compound; space group; case; functional; remark; step-step interaction coefficient A (energy per unit length A/w², terrace width w) [meV Å]
copper; No. 225; [1-12] step on the (110) surface, no reconstruction, monolayer-high; RPBE on rescaled PBEsol geometries; "not checked against measurements; not resolved from the numerical error"; 5